tetragonal Ti2Ni2Ga (space group P4/mbm); MACE-MPA-0 (machine-learned potential); wavenumber of the lowest-lying optical phonon at the Brillouin zone centre (negative if imaginary): 101.5 cm⁻¹
orthorhombic Mg8Pt2Bi3 (space group Cmmm); PET-OMat-S (machine-learned potential); wavenumber of the lowest-lying optical phonon at the Brillouin zone centre (negative if imaginary): 46.45 cm⁻¹
cubic TiMnFePt (space group F-43m); PET-OMat-S (machine-learned potential); wavenumber of the lowest-lying optical phonon at the Brillouin zone centre (negative if imaginary): 162.6 cm⁻¹
Zr2Nb2C3 (space group R-3m); MACE-MPA-0 (machine-learned potential); wavenumber of the lowest-lying optical phonon at the Brillouin zone centre (negative if imaginary): 87.74 cm⁻¹
tetragonal V3Fe2 (space group P4/mmm); PBEsol; wavenumber of the lowest-lying optical phonon at the Brillouin zone centre (negative if imaginary): 70.79 cm⁻¹
rhombohedral Sc4PtCu2Al (space group R-3m); PBEsol; wavenumber of the lowest-lying optical phonon at the Brillouin zone centre (negative if imaginary): 60.97 cm⁻¹
Ti3ZnAl2 (space group P4/mmm); PET-OMat-S (machine-learned potential); wavenumber of the lowest-lying optical phonon at the Brillouin zone centre (negative if imaginary): 116.1 cm⁻¹
rhombohedral BaNi3 (space group R-3m); PBEsol; wavenumber of the lowest-lying optical phonon at the Brillouin zone centre (negative if imaginary): 47.90 cm⁻¹